DFT results

* Y7Ir2Bi2 (Imm2): r2SCAN mean Bader basin volume (Y) 19.1 Å³, mean Bader basin volume (Ir) 41.8 Å³, mean Bader basin volume (Bi) 43.6 Å³
* BiSn2S4 (R-3m, rhombohedral): r2SCAN+rVV10 width of hyperbolic range 0.00 eV, mean interband ε2 from 800 to 2500 nm 5.4
* Hf2PtZn (Amm2): r2SCAN mean Bader basin volume (Hf) 14.8 Å³, mean Bader basin volume (Pt) 25.3 Å³, mean Bader basin volume (Zn) 18.7 Å³
* Cs3SrSn2Cl9 (P-3m1, trigonal): r2SCAN+rVV10 electron density of states mass 0.61 m_e, effective density of conduction states at 300 K 1.2e+19 per cm³, distance to the next conduction band 0.08 eV, hole mass 0.52 m_e, hole density of states mass 0.49 m_e, effective density of valence states at 300 K 8.5e+18 per cm³
* CaYCuAg (F-43m, cubic): r2SCAN interband ε2 (3 eV) 5.1, interband ε2 (5 eV) 5.6
* TlNiOs2O8 (P-3, trigonal): r2SCAN+U states at Fermi level with spin-orbit coupling 0.56 per eV per atom
* Pd2V3TeS6 (P-62m, hexagonal): r2SCAN permittivity at 633 nm (ε1) 11, permittivity at 633 nm (ε2) 17
* ZnGa5Al4 (C2/m, monoclinic): r2SCAN states at the Fermi level per eV per atom of its element (Zn 3d) 0.013, states at the Fermi level per eV per atom of its element (Ga 4s) 0.096, states at the Fermi level per eV per atom of its element (Ga 4p) 0.31, states at the Fermi level per eV per atom of its element (Al 3p) 0.22
* SrAu2F8 (I-4, tetragonal): r2SCAN electron effective mass 15.00 m_e
* CaPtGe (P21/c): r2SCAN states at the Fermi level per eV per atom of its element (Ca 3d) 0.14, states at the Fermi level per eV per atom of its element (Pt 5d) 0.13, states at the Fermi level per eV per atom of its element (Ge 4s) 0.029, states at the Fermi level per eV per atom of its element (Ge 4p) 0.20
* Y2Co2SiC (Immm): r2SCAN shear modulus 51.4 GPa, Young's modulus 136 GPa, Poisson ratio 0.32, density 5.63 g/cm³, hydrostatic bulk modulus 121 GPa, universal anisotropy index 1.9
* W3MoTe6Se2 (P-6m2): r2SCAN+rVV10 states at Fermi level with spin-orbit coupling 0.015 per eV per atom
* Rb2CdGeI6 (R-3, rhombohedral): r2SCAN+rVV10 electrons per atom (filled shells, Rb 4p) 6.0, band centre from the valence band top (filled shells, Rb 4p) -10.44 eV, electrons per atom (filled shells, Cd 4d) 10, band centre from the valence band top (filled shells, Cd 4d) -8.36 eV, electrons per atom (filled shells, Ge 4s) 1.9, band centre from the valence band top (filled shells, Ge 4s) -6.61 eV
* La2Rh3Ga (R-3m, rhombohedral): r2SCAN states at the Fermi level 0.38 per eV per atom
* Ti3W2O12 (Pbcn): HSE06 calculated least direct gap 3.85 eV, calculated band gap with spin-orbit coupling 3.72 eV, calculated least direct gap with spin-orbit coupling 3.84 eV
* SrAgBrCl2 (P2_1/m, monoclinic): r2SCAN+rVV10 calculated band gap 3.2 eV
* Ag3MnCl2F6 (C2/m, monoclinic): r2SCAN+U volume 16 Å³/atom
* Mg2NiO3 (C2/m): r2SCAN+U electrons per atom (filled shells, Ni 3d) 8.2, band centre from the valence band top (filled shells, Ni 3d) -2.52 eV, electrons per atom (filled shells, O 2p) 5.4, band centre from the valence band top (filled shells, O 2p) -2.59 eV
* ZnZr4S8 (R-3m, rhombohedral): r2SCAN nearest neighbours (Zr–S) 2.56 Å, nearest neighbours (Zn–S) 2.59 Å
* CaBi2RuO8 (P2/m, monoclinic): r2SCAN elastic constant (C11) 163 GPa, elastic constant (C12) 97.0 GPa, elastic constant (C13) 112 GPa, elastic constant (C22) 286 GPa, elastic constant (C23) 99.8 GPa, elastic constant (C33) 168 GPa
* CaY4Ag5 (P4/mmm, tetragonal): r2SCAN absorption of a small sphere in water (400 to 700 nm) 36 μm²/μm³, absorption of a small sphere in water (700 to 1350 nm) 6.7 μm²/μm³
* BaSc4In5 (P4/mmm, tetragonal): r2SCAN bulk modulus 57 GPa
* Sc2AlSi2 (P4/mbm, tetragonal): r2SCAN interband ε2 (0.5 eV) 32, interband ε2 (0.75 eV) 29, interband ε2 (1 eV) 25, interband ε2 (1.25 eV) 25, interband ε2 (1.5 eV) 21, interband ε2 (2 eV) 22
* Sc3Mg (P4/mmm, tetragonal): r2SCAN interband ε2 (3 eV) 9.1, interband ε2 (5 eV) 3.0
* AgNpH2Cl8 (P-1, triclinic): r2SCAN+rVV10 energy above hull 17 meV/atom, cohesive energy 3.19 eV/atom, density 3.62 g/cm³, formation energy with spin-orbit coupling -1.258 eV/atom
* Zn5SeS4 (P3m1): r2SCAN hole mass (in the ab plane) 0.65 m_e
* Sc3RuCu2 (P4/mmm, tetragonal): r2SCAN quadrupole coupling size (Cu) 4.64 MHz, highest NQR line (Cu) 2.32 MHz
* δ-NbNi3: r2SCAN permittivity at 633 nm (ε1) 11, permittivity at 633 nm (ε2) 34
* La9B3C6Br5 (Pmmn, orthorhombic): r2SCAN states at the Fermi level 0.38 per eV per atom
* Pt2Cu5 (C2/m): r2SCAN states at Fermi level with spin-orbit coupling 0.31 per eV per atom, cohesive energy with spin-orbit coupling 4.37 eV/atom
* LiB6O9F (Pna2_1, orthorhombic): r2SCAN elastic constant (C11) 42.3 GPa, elastic constant (C12) 3.6 GPa, elastic constant (C13) 35.3 GPa, elastic constant (C22) 96.1 GPa, elastic constant (C23) 24.2 GPa, elastic constant (C33) 56.9 GPa
* Ba2NpO2N2 (I4/mmm, tetragonal): r2SCAN formation energy -2.2 eV/atom